First-principles data

Formula  Symmetry  System  Functional  Remark  ΔE_f [eV]
WPt6Au  P4/mmm  neutral W-on-Au antisite, 32-atom cell, from the pure elements  r²SCAN+SOC  doubtful: it includes the strain energy of another functional's geometry  -0.18
Y5Ru4Ga  P4/mmm  neutral Y vacancy (13-fold site), 40-atom cell, from the pure elements  MACE-MPA-0 (machine-learned potential)  -  2.96
Ta2RhC  R-3m  neutral Ta vacancy, 28-atom cell, from the pure elements  r²SCAN+SOC  doubtful: it includes the strain energy of another functional's geometry  3.52
BaHfS₃  R3̄c  V_S⁰ defect, vs. pure elements, 30 atoms/cell  MACE-MPA-0+D3(BJ) (machine-learned potential)  -  3.01